formula, symmetry, system, functional, result
monoclinic Y₄Al₂O₉, -, negative charge carriers (e⁻), HSE06 with spin–orbit coupling, Seebeck coefficient at 600 K (doping 1e+18 per cm³) -489 μV/K; Seebeck coefficient at 600 K (doping 1e+19 per cm³) -294 μV/K; Seebeck coefficient at 600 K (doping 1e+20 per cm³) -122 μV/K
Ba6Y2W3O18, R-3m, holes, r2SCAN with spin–orbit coupling, Seebeck coefficient at 600 K (doping 1e+18 per cm³) 836 μV/K; Seebeck coefficient at 600 K (doping 1e+19 per cm³) 638 μV/K; Seebeck coefficient at 600 K (doping 1e+20 per cm³) 440 μV/K; Seebeck coefficient at 600 K (doping 1e+21 per cm³) 243 μV/K